Computed values

| crystal | space group | method | result |
|---|---|---|---|
| Ag3ClCrO4 | #129 | DFT (PBE) | total magnetic moment per atom 0.00 μB per atom |
| Ba3FeO7Ru | #107 | hybrid DFT (HSE06) | HSE06 band gap 0.28 eV |
| O5RbV2 | #9 | r2SCAN+U | calculated density 3.34 g cm⁻³ |
| Sm4MgNi2B6 | R-3m | DFT (r2SCAN) | bulk modulus B0 92 GPa |
| N35P13Sr24 | #8 | hybrid DFT (HSE06) | total magnetic moment per atom 0.00 μB per atom |
| AsBO3 | #7 | DFT (r2SCAN) | formation enthalpy -1.85 eV per atom |
| Mn2Na2O7Si2 | #5 | DFT (r2SCAN) | formation enthalpy -2.47 eV per atom |
| Ba2La2Mn4O11 | #65 | PBEsol+DMFT at 600 K, paramagnetic | largest instantaneous local magnetic moment along one axis from DMFT 3.97 Bohr magnetons; largest long-lived local moment of the paramagnet along a single axis from dynamical mean-field theory 3.9 Bohr magnetons; Eg (DMFT, paramagnetic) 1.1 eV |